First-principles data

Formula	Space group	Case	Method	Remark	Result
As1 Ni1 Rh1	P4/nmm, no. 129	structure optimized with r2SCAN	PBEsol	-	Sharvin conductance per unit area through the (001) plane 0.217 ×10¹⁵ S/m²; Sharvin conductance per unit area through the (100) plane 0.290 ×10¹⁵ S/m²; Sharvin conductance per unit area through the (110) plane 0.263 ×10¹⁵ S/m²; Sharvin conductance per unit area through the (101) plane 0.270 ×10¹⁵ S/m²; Sharvin conductance per unit area through the (111) plane 0.258 ×10¹⁵ S/m²
gas-phase dissociative electron attachment e⁻ + SnMe3(vinyl) → SnMe3 + C2H3⁻	-	-	r2SCAN-D4//ωB97X-D3(BJ)	not checked against measurements	reaction threshold energy from thermochemistry at 0 K 2.55 eV
bare, unpassivated (100) TiN	-	C atom (bonded to H and 2 C; one of 5 alike) of intact adsorbed aniline, surface concentration Γ = 0.86 nm⁻²	PBEsol ΔSCF on r2SCAN+rVV10 geometries	not checked against measurements	ΔBE(C 1s) vs. C bonded to H and 2 C in C6H5NH2(g) (heavy-neighbor distances 1.39 and 1.40 Å, adsorbate-free surface work function added) -1.88 eV
clean (110) facet of Mo	-	reaction RuCpEt(CO)2 → Ru(C5H5)(CO)2* + Et* (RuCpEt(CO)2 = dicarbonyl(cyclopentadienyl)(ethyl)ruthenium), surface cell area 1.12 nm²	optB88-vdW//r2SCAN+rVV10	r2SCAN+rVV10 missed its lab check on barriers	E_a from the adsorbed state 0.51 eV; TS energy relative to separated reactants -3.18 eV
the aqueous cleavage of the Si-N bond of Si(OH)3-N(CH3)2 (a cluster model of SiCN) by acid hydrolysis with H3O⁺	-	3 further explicit waters, etchant at 1 mol/L, associative path	ωB97M-V/C-PCM//B3LYP-D4	this method missed its lab check; ωB97M-V's Si-N barriers are far below those from measured etch rates	effective activation Gibbs energy at 25 °C (maximum rise above the lowest preceding minimum, reactants included) 40.6 kJ/mol; log10(k_Eyring/s⁻¹) per bond at 25 °C with 1 mol/L etchant 5.7
gas-phase dissociative electron attachment e⁻ + GeHMe2Cl → GeHMe2⁻ + Cl	-	-	CCSD(T)//ωB97X-D3(BJ)	not checked against measurements	reaction threshold energy from thermochemistry at 0 K 3.09 eV
adlayer of tmm on Ru(10-15)	-	1.35 nm² cell, tmm: trimethylenemethane	rev-vdW-DF2	lies above a mixture of thinner and denser layers in rev-vdW-DF2	average formation energy per adsorbate at a coverage of 2.2 nm⁻², relative to gas-phase CH4 and H2 2.16 eV
3C-SiC	F-43m, no. 216	native carbon interstitial, 3C polytype, charge 0, spin 1, about D2d symmetry, nucleus: Si with 4 C at 1.88 to 1.90 Å, 3.46 Å from the atom with the most spin, mean of 8 alike	DD-PBE0 on HSE06 geometries	the isotropic part lacks core polarization	isotropic hyperfine interaction with the ²⁹Si nucleus -1.58 MHz; axial component b of the ²⁹Si hyperfine tensor (A∥ = a + 2b) -0.31 MHz
polar o-phase of Hf0.5Zr0.5O2 (Pca2₁)	-	(111) film, equibiaxial strain +3%, one SQS realization, cell contents Hf16Zr16O64	PBEsol	not checked against measurements	calculated E_gap 3.98 eV
gas-phase dissociation SnCl2(OMe) → SnCl2 + OCH3	-	-	PBE0-D3(BJ)//ωB97X-D3(BJ)	not checked against measurements	ΔE_diss(0 K) 1.23 eV
Ta	Im-3m	interstitial O, in the lowest form on its migration path	PBEsol	this method missed its lab check	relaxation volume ΔV_rel 6.6 Å^3
polar orthorhombic ZrO2 (space group 29) with cation-site Ni at 9.38% and compensating O vacancies on 4.69% of the O sublattice	-	σ = 0, Zr29Ni3O61 SQS (one configuration), homogeneous P reversal through Pbcm, O anions traversing the metal planes	r2SCAN+rVV10	this method missed its lab check; real films switch at far lower fields	intrinsic coercive field from the maximum slope of the switching path, forward 16.2 MV/cm; ideal coercive field from the steepest point of the switching energy profile, backward 10.0 MV/cm
atomic hydrogen on the aluminum/nickel-terminated NiAl(110) surface precovered with iodine at 3.2 atoms/nm²	-	supercell area of 0.94 nm²	r2SCAN+rVV10//rev-vdW-DF2	the same calculation in rev-vdW-DF2 missed its lab check on clean surfaces	reaction energy of formation from gaseous H2 -0.45 eV; change in adsorbate binding energy from the clean surface (positive = weakened, negative = strengthened) 0.00 eV
originally adsorbate-free (111) facet of bixbyite In2O3 after an uptake of 0.6 HCl per nm²	-	reaction HCl(g) → HCl(surface, split or whole), 1.78 nm² supercell	r2SCAN+rVV10	not checked against measurements	mean reaction energy between zero coverage and this coverage -2.81 eV
the reaction N2H4* → NH2NH* + H* on Rh(111) precovered with 4.0 NH per nm²	-	1.01 nm² cell	rev-vdW-DF2	this method missed its lab check on clean surfaces' barriers	forward barrier E_a,fwd, referenced to the adsorbed reactant 0.81 eV; reverse E_a relative to isolated adsorbed products 1.00 eV; ΔΔE_TS (covered − clean, each vs. gas phase) 0.33 eV
pristine CoSi2(111) terminated by a complete Si–Co–Si triple layer	-	Cl atom (bonded to Si and Co of the surface; one of 2 alike) of reacted SiCl4 (split into Cl2Si (on Co) and 2 × Cl (on Co and Si)), surface concentration Γ = 0.91 nm⁻²	r2SCAN on r2SCAN+rVV10 geometries	other products may be lower	Cl Bader charge (ground state) -0.65 e; final-state partial charge on Cl from Bader analysis, including the charge of the core hole -0.09 e; change in adsorbate Bader electron population from the ground state to the core-hole state (overestimates electron transfer) 0.54